Computed values

Crystal & Space group & Method & Remark & Mean electron mass [electron masses] \\
\hline
ScAlInGaO6 & R3 & DFT (PBEsol) & - & 0.34 \\
Cd2TaNbO7 & Cm & mBJ & - & 2.36 \\
SrInAlTe4 & P4/nbm & DFT (r2SCAN) & - & 0.24 \\
Li2AlGaTe2Se2 & P1 & DFT (r2SCAN) & doubtful & 0.35 \\